Simulation summary

When Cu3Ge (space group Pm-3m) is calculated with r²SCAN+SOC (remark: doubtful: it includes the strain energy of another functional's geometry), the enthalpy of formation is 0.04 eV/atom.

When a sheet of CuBiSeTe is calculated with DFT-PBEsol, the E_vac − E_VBM is 4.95 eV.

We ran DFT-HSE06 on Mn_{Sc} in rock-salt scandium monosulfide (space group Fm3̄m) (site fraction 1/16) and found that its electronic density of states near the Fermi level (within about 0.4 eV) is 0.417 states/eV per atom, its degree of spin polarisation around E_F is -4.33 %, its total spin magnetic moment of the cell is 4.56 μB and its largest local magnetic moment (spin contribution) is 4.460 μB.

We ran r²SCAN+D3(BJ)+SOC on F_{N} in delta′-niobium mononitride (site fraction 1/18) and found that its substitutional energy is 1.82 eV.

We ran r²SCAN+SOC on Na substituting for W in WP2 (space group Cmc21) (1 in 12) (remark: doubtful: it includes the strain energy of another functional's geometry) and found that its substitutional energy is 2.76 eV.

When Ti_{Nb} (next to 8 Nb) in Nb₃Rh (space group P4/mmm) (site fraction 1/24) is calculated with r²SCAN+SOC (remark: doubtful: it includes the strain energy of another functional's geometry), the substitutional energy is 0.07 eV.

When a film with its surfaces parallel to the (111) planes of ordered Mg₂Si₀.₂₅Sn₀.₇₅ (approximately 12 Å thick, with Zn on the outermost Mg sites) is calculated with DFT-HSE06, the calculated E_g is 0.19 eV.

We ran r²SCAN-L on the TaW₆ (101) surface (space group I4/mmm) (slab thickness = 9.4 Å) and found that its vacuum work function is 4.05 eV.